DFT results

Crystal; Case; Method; Remark; net atomic charge on the attacked Sr (Bader) [e]; Leaving O Bader charge [e]
amorphous phase of SrTiO3; reaction Sr-O + H2 → Sr-H + H-O of one molecule with one Sr-O bond, bond length 2.59 Å (representative site), attacked Sr bonded to 7 O, leaving O bonded to 1 Ti and 3 Sr, angles to the bond 89°, 97° and 110°, prior to molecule arrival; r²SCAN+rVV10; a learned potential made the glass; 1.63; -1.30